Calculated properties

r2SCAN+D3(BJ) gives SiCAs2 [Pmn21] a calculated band gap Eg of 0.00 eV.
PET-OMat-S (machine-learned potential) predicts that AlMo₄Ti [No. 12] has a lowest ω_opt(Γ) (< 0 if imaginary) of 148.5 cm⁻¹.
DFT-r2SCAN predicts that C₆Ge₅Si₃ [No. 8] (biaxially strained by -1% in the (001) plane) has a density of states within about 0.4 eV of the Fermi energy of 0.099 states/eV per atom, a total energy per atom referenced to zero strain of 2.406 meV per atom and a mean in-plane normal stress in the tension-positive convention of -2.995 GPa.
r2SCAN+rVV10+SOC gives As₂HfPb₂Zr₃ [No. 187] (remark: doubtful: it includes the strain energy of another functional's geometry) a formation energy from the elements of -0.79 eV/atom.
DFT-HSE06 predicts that In4BiS3 [I4/mmm] (at 3 GPa) has a density of states within about 0.2 eV of the Fermi energy of 0.299 states/eV per atom.
DFT-PBEsol predicts that zinc-blende MgSe has a calculated band gap Eg of 2.52 eV. As measured, it has a band gap of 4.0 eV (zincblende).
MS2 gives cubic Pb2ScTaO6 [Fm-3m] (remark: doubtful: it includes the strain energy of another functional's geometry) a formation energy from the elements of -2.35 eV/atom.
DFT-HSE06 predicts that VCrPt6 [P4/mmm] has a density of states within about 0.2 eV of the Fermi energy of 0.530 states/eV per atom, a near-EF spin polarization of 43.25 %, a GH of 91.13 GPa, a Hill-averaged Young's modulus of 240.1 GPa, a C11 of 344.7 GPa and a C12 of 128.2 GPa.
v2-sregTM predicts that Fe₅NiPt₄ [No. 47] has a density of states within about 0.2 eV of the Fermi energy of 0.596 states/eV per atom, a near-EF spin polarization of -39.67 % and a maximum site-projected spin moment of 2.931 μB.
DFT-PBEsol gives Zn2SnGeN4 [Pmn21] (+2.25% biaxial strain in the (010) plane) an electron effective mass of 0.08 mₑ.
PET-MAD-S 1.6 (machine-learned potential) predicts that LiAgSr2Te2F2 [P-4m2] (remark: without LO-TO splitting) has a maximum zone-center phonon frequency (no LO-TO splitting) of 322 cm⁻¹.
DFT-PBEsol predicts that AlFeGa₄ [No. 140] has a magnetic moment of 0.07 μ_B/atom.